{"formula": "am-InGaZnO4", "case": "In atom (neighbours O at 2.02, 2.05, 2.08, 2.32 and 2.33 Å; nearest metal Ga at 3.13 Å; 5.38 Å from the defect) at an O vacancy (charge +1; the missing O was bonded to 1 Ga and 2 Zn; nearest metals Zn at 1.8 Å, Zn at 2.6 Å, Ga at 3.5 Å, Zn at 3.6 Å and Zn at 3.6 Å)", "xc": "LAK on r2SCAN geometries", "remark": "not checked against measurements; a learned potential made the glass; it may ionize in a larger cell; the isotropic part lacks core polarization; this form is never the stable one in HSE06", "isotropic hyperfine parameter a for In-115 [MHz]": 34.0, "¹¹⁵In hyperfine coupling tensor principal component (smallest in magnitude) [MHz]": 33.4, "principal ¹¹⁵In hyperfine coupling constant of intermediate magnitude [MHz]": 33.5, "¹¹⁵In hyperfine coupling tensor principal component (largest in magnitude) [MHz]": 35.1}
{"formula": "amorphous phase of In-Ga-Zn-O with 3:1:1 cation stoichiometry", "case": "In atom (neighbours O at 2.05, 2.10, 2.15, 2.22 and 2.22 Å; nearest metal Ga at 3.15 Å; 4.66 Å from the defect) at an O vacancy (charge +1; the missing O was bonded to 4 In; nearest metals In at 2.1 Å, In at 2.2 Å, In at 2.5 Å, In at 2.6 Å and In at 3.6 Å)", "xc": "LAK on r2SCAN geometries", "remark": "not checked against measurements; a learned potential made the glass; the structure isn't a minimum in HSE06; the isotropic part lacks core polarization; this form is never the stable one in HSE06", "isotropic hyperfine parameter a for In-115 [MHz]": 117, "¹¹⁵In hyperfine coupling tensor principal component (smallest in magnitude) [MHz]": 111, "principal ¹¹⁵In hyperfine coupling constant of intermediate magnitude [MHz]": 111, "¹¹⁵In hyperfine coupling tensor principal component (largest in magnitude) [MHz]": 128}
{"formula": "amorphous phase of In-Ga-Zn-O with 2:1:1 cation stoichiometry", "case": "In atom (neighbours O at 2.13, 2.13, 2.17, 2.17 and 2.21 Å; nearest metal Ga at 3.00 Å; 2.38 Å from the defect) at an O vacancy (charge +1; the missing O was bonded to 2 In and 2 Zn; nearest metals Zn at 1.9 Å, Zn at 2.0 Å, In at 2.4 Å, In at 2.5 Å and Ga at 3.3 Å)", "xc": "LAK on r2SCAN geometries", "remark": "not checked against measurements; a learned potential made the glass; it may ionize in a larger cell; the isotropic part lacks core polarization; this form is never the stable one in HSE06", "isotropic hyperfine parameter a for In-115 [MHz]": 385, "¹¹⁵In hyperfine coupling tensor principal component (smallest in magnitude) [MHz]": 369, "principal ¹¹⁵In hyperfine coupling constant of intermediate magnitude [MHz]": 372, "¹¹⁵In hyperfine coupling tensor principal component (largest in magnitude) [MHz]": 414}
{"formula": "In-Zn-O in the amorphous phase (In:Zn at. ratio 1:1)", "case": "In atom (neighbours O at 2.07, 2.11, 2.12, 2.17 and 2.32 Å; nearest metal Zn at 3.05 Å; 4.99 Å from the defect) at an O vacancy (charge +1; the missing O was bonded to 2 In and 1 Zn; nearest metals In at 2.0 Å, Zn at 2.1 Å, In at 2.2 Å, In at 3.1 Å and In at 3.3 Å)", "xc": "LAK on r2SCAN geometries", "remark": "not checked against measurements; a learned potential made the glass; it may ionize in a larger cell; the isotropic part lacks core polarization; this form is never the stable one in HSE06", "isotropic hyperfine parameter a for In-115 [MHz]": 53.2, "¹¹⁵In hyperfine coupling tensor principal component (smallest in magnitude) [MHz]": 51.1, "principal ¹¹⁵In hyperfine coupling constant of intermediate magnitude [MHz]": 51.5, "¹¹⁵In hyperfine coupling tensor principal component (largest in magnitude) [MHz]": 57.0}
{"formula": "In-Ga-O in the amorphous phase (In:Ga at. ratio 1:5)", "case": "In atom (neighbours O at 2.13, 2.14, 2.14, 2.14, 2.21 and 2.33 Å; nearest metal Ga at 3.14 Å; 4.87 Å from the defect) at an O vacancy (charge +1; the missing O was bonded to 1 In and 2 Ga; nearest metals Ga at 1.7 Å, In at 1.9 Å, Ga at 2.3 Å, Ga at 3.2 Å and Ga at 3.4 Å)", "xc": "HSE06 on r2SCAN geometries", "remark": "not checked against measurements; a learned potential made the glass; this method's Ga and In couplings were 30 to 70% too small in two measured radicals; the isotropic part lacks core polarization; this form is never the stable one in HSE06", "isotropic hyperfine parameter a for In-115 [MHz]": 40.7, "¹¹⁵In hyperfine coupling tensor principal component (smallest in magnitude) [MHz]": 38.8, "principal ¹¹⁵In hyperfine coupling constant of intermediate magnitude [MHz]": 39.1, "¹¹⁵In hyperfine coupling tensor principal component (largest in magnitude) [MHz]": 44.3}
{"formula": "amorphous phase of In-Ga-Zn-O with 1:1:2 cation stoichiometry", "case": "In atom (neighbours O at 2.05, 2.07, 2.07 and 2.11 Å; nearest metal Zn at 2.94 Å; 3.15 Å from the defect) at interstitial H (charge 0; as H on metal; nearest metals Zn at 1.8 Å, Ga at 2.7 Å, Zn at 2.9 Å, In at 2.9 Å and In at 3.2 Å)", "xc": "HSE06 on r2SCAN geometries", "remark": "a learned potential made the glass; the structure isn't a minimum in HSE06; this method's Ga and In couplings were 30 to 70% too small in two measured radicals; the isotropic part lacks core polarization; this form is never the stable one in HSE06", "isotropic hyperfine parameter a for In-115 [MHz]": -25.2, "¹¹⁵In hyperfine coupling tensor principal component (smallest in magnitude) [MHz]": -24.4, "principal ¹¹⁵In hyperfine coupling constant of intermediate magnitude [MHz]": -24.9, "¹¹⁵In hyperfine coupling tensor principal component (largest in magnitude) [MHz]": -26.3}
{"formula": "amorphous phase of In-Ga-Zn-O with 2:1:2 cation stoichiometry", "case": "In atom (neighbours O at 2.16, 2.18, 2.18, 2.18 and 2.22 Å; nearest metal Zn at 3.05 Å; 1.96 Å from the defect) with the most spin in its sphere at an O vacancy (charge +1; the missing O was bonded to 2 In and 1 Zn; nearest metals In at 2.0 Å, In at 2.1 Å, Zn at 2.3 Å, Zn at 2.9 Å and Ga at 3.6 Å)", "xc": "HSE06 on r2SCAN geometries", "remark": "not checked against measurements; a learned potential made the glass; it may ionize in a larger cell; this method's Ga and In couplings were 30 to 70% too small in two measured radicals; the isotropic part lacks core polarization; this form is never the stable one in HSE06", "isotropic hyperfine parameter a for In-115 [MHz]": 1999, "¹¹⁵In hyperfine coupling tensor principal component (smallest in magnitude) [MHz]": 1944, "principal ¹¹⁵In hyperfine coupling constant of intermediate magnitude [MHz]": 1946, "¹¹⁵In hyperfine coupling tensor principal component (largest in magnitude) [MHz]": 2106}
{"formula": "amorphous phase of In-Ga-Zn-O with 4:1:1 cation stoichiometry", "case": "In atom (neighbours O at 2.05, 2.12, 2.14 and 2.32 Å; nearest metal Zn at 3.21 Å; 1.99 Å from the defect) with the most spin in its sphere at an O vacancy (charge +1; the missing O was bonded to 3 In and 1 Zn; nearest metals In at 2.0 Å, In at 2.3 Å, Zn at 2.4 Å, In at 2.4 Å and Zn at 3.2 Å)", "xc": "HSE06 on r2SCAN geometries", "remark": "not checked against measurements; a learned potential made the glass; it may ionize in a larger cell; this method's Ga and In couplings were 30 to 70% too small in two measured radicals; the isotropic part lacks core polarization; this form is never the stable one in HSE06", "isotropic hyperfine parameter a for In-115 [MHz]": 2907, "¹¹⁵In hyperfine coupling tensor principal component (smallest in magnitude) [MHz]": 2827, "principal ¹¹⁵In hyperfine coupling constant of intermediate magnitude [MHz]": 2830, "¹¹⁵In hyperfine coupling tensor principal component (largest in magnitude) [MHz]": 3065}
{"formula": "amorphous In-Ga oxide (In:Ga = 2:1)", "case": "In atom (neighbours O at 2.02, 2.10, 2.11, 2.20 and 2.27 Å; nearest metal Ga at 3.17 Å; 5.28 Å from the defect) at an O vacancy (charge +1; the missing O was bonded to 1 In and 2 Ga; nearest metals Ga at 2.1 Å, Ga at 2.5 Å, In at 2.6 Å, In at 3.3 Å and Ga at 3.3 Å)", "xc": "HSE06 on r2SCAN geometries", "remark": "not checked against measurements; a learned potential made the glass; it may ionize in a larger cell; this method's Ga and In couplings were 30 to 70% too small in two measured radicals; the isotropic part lacks core polarization; this form is never the stable one in HSE06", "isotropic hyperfine parameter a for In-115 [MHz]": 229, "¹¹⁵In hyperfine coupling tensor principal component (smallest in magnitude) [MHz]": 227, "principal ¹¹⁵In hyperfine coupling constant of intermediate magnitude [MHz]": 227, "¹¹⁵In hyperfine coupling tensor principal component (largest in magnitude) [MHz]": 235}